Simulation summary

- gaseous Mg(OH)(OEt), name: ethoxo(hydroxo)magnesium: G0W0@ωB97X-D3(BJ)//ωB97X-D3(BJ) (remark: not checked against measurements) BE of occupied level 8 (levels counted from the highest, degeneracies grouped) 19.9 eV, BE of occupied level 9 (levels counted from the highest, degeneracies grouped) 23.5 eV, BE of occupied level 10 (levels counted from the highest, degeneracies grouped) 29.4 eV
- gaseous In(dmp), name: (3-dimethylaminopropyl)indium: G0W0@ωB97X-D3(BJ)//ωB97X-D3(BJ) (remark: not checked against measurements) BE of occupied level 8 (levels counted from the highest, degeneracies grouped) 13.7 eV, BE of occupied level 9 (levels counted from the highest, degeneracies grouped) 14.4 eV, BE of occupied level 10 (levels counted from the highest, degeneracies grouped) 14.9 eV, BE of occupied level 11 (levels counted from the highest, degeneracies grouped) 15.9 eV, BE of occupied level 12 (levels counted from the highest, degeneracies grouped) 16.7 eV, BE of occupied level 13 (levels counted from the highest, degeneracies grouped) 18.6 eV
- gaseous TeH(vinyl), name: hydrido(vinyl)tellurium: G0W0@ωB97X-D3(BJ)//ωB97X-D3(BJ) (remark: not checked against measurements) BE of occupied level 8 (levels counted from the highest, degeneracies grouped) 20.5 eV, BE of occupied level 9 (levels counted from the highest, degeneracies grouped) 24.6 eV
- gaseous InH2(SMe), name: dihydrido(methanethiolato)indium: G0W0@ωB97X-D3(BJ)//ωB97X-D3(BJ) (remark: not checked against measurements) BE of occupied level 8 (levels counted from the highest, degeneracies grouped) 19.8 eV, BE of occupied level 9 (levels counted from the highest, degeneracies grouped) 24.0 eV, BE of occupied level 10 (levels counted from the highest, degeneracies grouped) 24.7 eV, BE of occupied level 11 (levels counted from the highest, degeneracies grouped) 24.7 eV
- gaseous ZnCl(hfac), name: chloro(hexafluoroacetylacetonato)zinc: G0W0@ωB97X-D3(BJ)//ωB97X-D3(BJ) (remark: not checked against measurements) BE of occupied level 8 (levels counted from the highest, degeneracies grouped) 15.4 eV, BE of occupied level 9 (levels counted from the highest, degeneracies grouped) 15.5 eV, BE of occupied level 10 (levels counted from the highest, degeneracies grouped) 15.9 eV, BE of occupied level 11 (levels counted from the highest, degeneracies grouped) 15.9 eV, BE of occupied level 12 (levels counted from the highest, degeneracies grouped) 16.5 eV, BE of occupied level 13 (levels counted from the highest, degeneracies grouped) 16.6 eV
- gaseous SnMe3(SiMe3), name: trimethyl(trimethylsilyl)tin: G0W0@ωB97X-D3(BJ)//ωB97X-D3(BJ) (remark: not checked against measurements) BE of occupied level 8 (levels counted from the highest, degeneracies grouped) 16.0 eV, BE of occupied level 9 (levels counted from the highest, degeneracies grouped) 21.6 eV, BE of occupied level 10 (levels counted from the highest, degeneracies grouped) 22.0 eV, BE of occupied level 11 (levels counted from the highest, degeneracies grouped) 22.1 eV, BE of occupied level 12 (levels counted from the highest, degeneracies grouped) 22.9 eV
- gaseous GaCl2(SMe), name: dichloro(methanethiolato)gallium: G0W0@ωB97X-D3(BJ)//ωB97X-D3(BJ) (remark: not checked against measurements) BE of occupied level 8 (levels counted from the highest, degeneracies grouped) 15.4 eV, BE of occupied level 9 (levels counted from the highest, degeneracies grouped) 16.0 eV, BE of occupied level 10 (levels counted from the highest, degeneracies grouped) 20.9 eV, BE of occupied level 11 (levels counted from the highest, degeneracies grouped) 24.6 eV, BE of occupied level 12 (levels counted from the highest, degeneracies grouped) 24.7 eV, BE of occupied level 13 (levels counted from the highest, degeneracies grouped) 25.3 eV
- gaseous H3PO3, name: phosphonic acid: G0W0@ωB97X-D3(BJ)//ωB97X-D3(BJ) (remark: not checked against measurements) BE of occupied level 8 (levels counted from the highest, degeneracies grouped) 22.2 eV, BE of occupied level 9 (levels counted from the highest, degeneracies grouped) 30.4 eV, BE of occupied level 10 (levels counted from the highest, degeneracies grouped) 33.0 eV, BE of occupied level 11 (levels counted from the highest, degeneracies grouped) 34.1 eV
- gaseous AsOCl3, name: trichlorooxoarsenic: G0W0@ωB97X-D3(BJ)//ωB97X-D3(BJ) (remark: not checked against measurements) BE of occupied level 8 (levels counted from the highest, degeneracies grouped) 20.1 eV, BE of occupied level 9 (levels counted from the highest, degeneracies grouped) 26.4 eV, BE of occupied level 10 (levels counted from the highest, degeneracies grouped) 27.6 eV, BE of occupied level 11 (levels counted from the highest, degeneracies grouped) 30.4 eV
- gaseous SnCl3(O2CH), name: trichloro(formato)tin: G0W0@ωB97X-D3(BJ)//ωB97X-D3(BJ) (remark: not checked against measurements) BE of occupied level 8 (levels counted from the highest, degeneracies grouped) 14.1 eV, BE of occupied level 9 (levels counted from the highest, degeneracies grouped) 14.2 eV, BE of occupied level 10 (levels counted from the highest, degeneracies grouped) 16.8 eV, BE of occupied level 11 (levels counted from the highest, degeneracies grouped) 17.1 eV, BE of occupied level 12 (levels counted from the highest, degeneracies grouped) 17.7 eV, BE of occupied level 13 (levels counted from the highest, degeneracies grouped) 18.4 eV
- gaseous In(NEtMe)3, name: tris(ethylmethylamido)indium: G0W0@ωB97X-D3(BJ)//ωB97X-D3(BJ) (remark: not checked against measurements) BE of occupied level 8 (levels counted from the highest, degeneracies grouped) 12.6 eV, BE of occupied level 9 (levels counted from the highest, degeneracies grouped) 13.2 eV, BE of occupied level 10 (levels counted from the highest, degeneracies grouped) 13.4 eV, BE of occupied level 11 (levels counted from the highest, degeneracies grouped) 14.1 eV, BE of occupied level 12 (levels counted from the highest, degeneracies grouped) 14.4 eV, BE of occupied level 13 (levels counted from the highest, degeneracies grouped) 14.4 eV
- gaseous GaCl2(StBu), name: (tert-butanethiolato)dichlorogallium: G0W0@ωB97X-D3(BJ)//ωB97X-D3(BJ) (remark: not checked against measurements) BE of occupied level 8 (levels counted from the highest, degeneracies grouped) 12.6 eV, BE of occupied level 9 (levels counted from the highest, degeneracies grouped) 13.1 eV, BE of occupied level 10 (levels counted from the highest, degeneracies grouped) 13.7 eV, BE of occupied level 11 (levels counted from the highest, degeneracies grouped) 14.4 eV, BE of occupied level 12 (levels counted from the highest, degeneracies grouped) 15.2 eV, BE of occupied level 13 (levels counted from the highest, degeneracies grouped) 15.7 eV
- gaseous GaF3(thf), name: trifluoro(tetrahydrofuran)gallium: G0W0@ωB97X-D3(BJ)//ωB97X-D3(BJ) (remark: not checked against measurements) BE of occupied level 8 (levels counted from the highest, degeneracies grouped) 15.6 eV, BE of occupied level 9 (levels counted from the highest, degeneracies grouped) 16.3 eV, BE of occupied level 10 (levels counted from the highest, degeneracies grouped) 16.4 eV, BE of occupied level 11 (levels counted from the highest, degeneracies grouped) 16.8 eV, BE of occupied level 12 (levels counted from the highest, degeneracies grouped) 18.4 eV, BE of occupied level 13 (levels counted from the highest, degeneracies grouped) 18.9 eV